Simulation summary

bare W(100), one impact of a neutral 25 eV He atom, incident along the normal, on a line that passes 1.87 Å from W at the top and 0.60 Å from W 1.5 Å below the top, slab at 0 K, depths below the host's highest atom, negative above it by r²SCAN molecular dynamics (remark: one trajectory, not a mean) → PE gain (t = 0.4 fs) 0.07 eV, PE gain (t = 2.3 fs) 0.25 eV, PE gain (t = 4.1 fs) 0.68 eV, PE gain (t = 6.1 fs) 1.59 eV, PE gain (t = 8 fs) 3.23 eV, PE gain (t = 10.1 fs) 6.97 eV